First-principles data

amorphous In-Zn oxide (In:Zn = 1:2), Zn atom (bonded to 4 O; to 5 O without the defect; 3.57 Å from the defect) at an O vacancy with one H 2.6 Å away (charge -1; as H on metal; the missing O was bonded to 2 In and 1 Zn; the metals nearest to the vacant site are Zn at 1.7 Å, In at 1.7 Å, In at 1.9 Å, In at 3.2 Å and Zn at 3.7 Å) / r2SCAN (remark: not checked against measurements; a learned potential made the glass; metals trap two of the electrons, and in HSE06 such forms are almost never as stable as charge +1; without the cell's charged background, about 0.2 eV higher per unit of positive charge; with the core hole its sign may differ) / ΔEB(Zn 1s, initial state) with respect to the pristine-film Zn average: -0.07 eV / ΔEB(Zn 1s, initial state) with respect to the same site in the defect-free cell: 0.03 eV
a-InZnO (In:Zn = 1:5), Zn atom (bonded to 3 O; to 4 O without the defect; 1.80 Å from the defect) at an O vacancy (charge 0; the missing O was bonded to 4 Zn; nearest metals Zn at 1.7 Å, Zn at 1.8 Å, Zn at 1.9 Å, Zn at 2.1 Å and Zn at 3.2 Å) / r2SCAN (remark: not checked against measurements; a learned potential made the glass; it may ionize in a larger cell; with the core hole its sign may differ) / ΔEB(Zn 1s, initial state) with respect to the pristine-film Zn average: 0.56 eV / ΔEB(Zn 1s, initial state) with respect to the same site in the defect-free cell: 0.74 eV
amorphous Ga-Zn oxide (Ga:Zn = 1:5), Zn atom (bonded to 4 O; 3.98 Å from the defect) at an O vacancy (charge 0; the missing O was bonded to 2 Ga and 1 Zn; nearest metals Ga at 1.6 Å, Ga at 1.8 Å, Zn at 2.5 Å, Zn at 3.0 Å and Zn at 3.4 Å) / r2SCAN (remark: not checked against measurements; a learned potential made the glass; with the core hole its sign may differ) / ΔEB(Zn 1s, initial state) with respect to the pristine-film Zn average: 0.17 eV / ΔEB(Zn 1s, initial state) with respect to the same site in the defect-free cell: -0.01 eV
a-GaZnO (Ga:Zn = 1:2), Zn atom (bonded to 4 O; 3.30 Å from the defect) at an O vacancy holding one H (charge +1; as H on metal; the missing O was bonded to 2 Ga and 1 Zn; nearest metals Ga at 2.1 Å, Zn at 2.3 Å, Ga at 2.4 Å, Ga at 3.0 Å and Zn at 3.2 Å) / r2SCAN (remark: not checked against measurements; a learned potential made the glass; includes a lasting rearrangement of the glass; without the cell's charged background, about 0.2 eV higher per unit of positive charge; with the core hole its sign may differ) / ΔEB(Zn 1s, initial state) with respect to the pristine-film Zn average: 0.08 eV / ΔEB(Zn 1s, initial state) with respect to the same site in the defect-free cell: 0.24 eV
amorphous In-Zn oxide (In:Zn = 2:1), Zn atom (bonded to 4 O; to 5 O without the defect; 3.87 Å from the defect) at an O vacancy (charge +2; the missing O was bonded to 1 In and 3 Zn; nearest metals Zn at 1.9 Å, Zn at 2.3 Å, Zn at 2.4 Å, In at 2.5 Å and In at 3.3 Å) / r2SCAN (remark: not checked against measurements; a learned potential made the glass; without the cell's charged background, about 0.2 eV higher per unit of positive charge; with the core hole its sign may differ) / ΔEB(Zn 1s, initial state) with respect to the pristine-film Zn average: -0.03 eV / ΔEB(Zn 1s, initial state) with respect to the same site in the defect-free cell: -0.03 eV
a-InZnO (In:Zn = 5:1), Zn atom (bonded to 4 O; 3.43 Å from the defect) at interstitial H (charge -1; as a hydroxyl; nearest metals Zn at 2.5 Å, In at 2.7 Å, In at 2.9 Å, In at 2.9 Å and In at 3.1 Å) / r2SCAN (remark: not checked against measurements; a learned potential made the glass; it may ionize in a larger cell; metals trap two of the electrons, and in HSE06 such forms are almost never as stable as charge +1; includes a lasting rearrangement of the glass; without the cell's charged background, about 0.2 eV higher per unit of positive charge; with the core hole its sign may differ) / ΔEB(Zn 1s, initial state) with respect to the pristine-film Zn average: -0.05 eV / ΔEB(Zn 1s, initial state) with respect to the same site in the defect-free cell: 0.19 eV
a-GaZnO (Ga:Zn = 1:1), Zn atom (bonded to 5 O; to 4 O without the defect; 2.84 Å from the defect) at interstitial H (charge -1; as a hydroxyl; nearest metals Ga at 2.5 Å, Zn at 2.6 Å, Zn at 2.8 Å, Zn at 2.8 Å and Ga at 3.1 Å) / r2SCAN (remark: not checked against measurements; a learned potential made the glass; metals trap two of the electrons; includes a lasting rearrangement of the glass; without the cell's charged background, about 0.2 eV higher per unit of positive charge; with the core hole its sign may differ) / ΔEB(Zn 1s, initial state) with respect to the pristine-film Zn average: -0.12 eV / ΔEB(Zn 1s, initial state) with respect to the same site in the defect-free cell: 0.21 eV
amorphous In-Ga-Zn oxide (In:Ga:Zn = 1:3:2), Zn atom (bonded to 4 O; 2.66 Å from the defect) at interstitial H (charge -1; as a hydroxyl; nearest metals Zn at 2.6 Å, Zn at 2.7 Å, Ga at 2.7 Å, In at 2.8 Å and Ga at 2.9 Å) / r2SCAN (remark: not checked against measurements; a learned potential made the glass; metals trap two of the electrons, and in HSE06 such forms are almost never as stable as charge +1; without the cell's charged background, about 0.2 eV higher per unit of positive charge; with the core hole its sign may differ) / ΔEB(Zn 1s, initial state) with respect to the pristine-film Zn average: -0.24 eV / ΔEB(Zn 1s, initial state) with respect to the same site in the defect-free cell: -0.06 eV
a-GaZnO (Ga:Zn = 5:1), Zn atom (bonded to 4 O; to 5 O without the defect; 2.92 Å from the defect) at interstitial H (charge +1; as a hydroxyl; nearest metals Ga at 2.3 Å, Ga at 2.8 Å, Ga at 2.9 Å, Zn at 2.9 Å and Ga at 3.1 Å) / r2SCAN (remark: not checked against measurements; a learned potential made the glass; without the cell's charged background, about 0.2 eV higher per unit of positive charge; with the core hole its sign may differ) / ΔEB(Zn 1s, initial state) with respect to the pristine-film Zn average: 0.22 eV / ΔEB(Zn 1s, initial state) with respect to the same site in the defect-free cell: 0.12 eV
amorphous InGaZnO4, Zn atom (bonded to 5 O; 3.20 Å from the defect) at an O vacancy holding one H (charge -1; as H on metal; the missing O was bonded to 2 In and 1 Zn; nearest metals In at 1.8 Å, In at 1.9 Å, Zn at 2.2 Å, Ga at 2.8 Å and Ga at 3.0 Å) / r2SCAN (remark: not checked against measurements; a learned potential made the glass; the structure isn't a minimum in HSE06; it may ionize in a larger cell; metals trap two of the electrons, and in HSE06 such forms are almost never as stable as charge +1; without the cell's charged background, about 0.2 eV higher per unit of positive charge; with the core hole its sign may differ) / ΔEB(Zn 1s, initial state) with respect to the pristine-film Zn average: -0.21 eV / ΔEB(Zn 1s, initial state) with respect to the same site in the defect-free cell: 0.02 eV
amorphous Ga-Zn oxide (Ga:Zn = 2:1), Zn atom (bonded to 4 O; 2.98 Å from the defect) at an O vacancy holding two H (charge +2; as one H on metal and a hydroxyl; the missing O was bonded to 2 Ga and 1 Zn; nearest metals Ga at 1.8 Å, Ga at 1.9 Å, Zn at 3.2 Å, Ga at 3.4 Å and Ga at 3.5 Å) / r2SCAN (remark: not checked against measurements; a learned potential made the glass; without the cell's charged background, about 0.2 eV higher per unit of positive charge; with the core hole its sign may differ) / ΔEB(Zn 1s, initial state) with respect to the pristine-film Zn average: 0.10 eV / ΔEB(Zn 1s, initial state) with respect to the same site in the defect-free cell: 0.13 eV
a-InZnO (In:Zn = 1:3), Zn atom (bonded to 4 O; 3.91 Å from the defect) at an O vacancy holding one H (charge -1; as H on metal; the missing O was bonded to 1 In and 3 Zn; nearest metals In at 1.7 Å, Zn at 1.9 Å, Zn at 2.0 Å, Zn at 2.2 Å and Zn at 3.1 Å) / r2SCAN (remark: not checked against measurements; a learned potential made the glass; it may ionize in a larger cell; metals trap two of the electrons, and in HSE06 such forms are almost never as stable as charge +1; without the cell's charged background, about 0.2 eV higher per unit of positive charge; with the core hole its sign may differ) / ΔEB(Zn 1s, initial state) with respect to the pristine-film Zn average: -0.37 eV / ΔEB(Zn 1s, initial state) with respect to the same site in the defect-free cell: -0.03 eV
amorphous In-Ga-Zn oxide (In:Ga:Zn = 1:1:4), Zn atom (bonded to 4 O; 3.63 Å from the defect) at interstitial H (charge -1; as a hydroxyl; nearest metals Zn at 2.5 Å, Zn at 2.5 Å, Zn at 2.5 Å, Zn at 2.8 Å and Ga at 3.2 Å) / r2SCAN (remark: not checked against measurements; a learned potential made the glass; it may ionize in a larger cell; metals trap two of the electrons, and in HSE06 such forms are almost never as stable as charge +1; without the cell's charged background, about 0.2 eV higher per unit of positive charge; with the core hole its sign may differ) / ΔEB(Zn 1s, initial state) with respect to the pristine-film Zn average: -0.07 eV / ΔEB(Zn 1s, initial state) with respect to the same site in the defect-free cell: 0.12 eV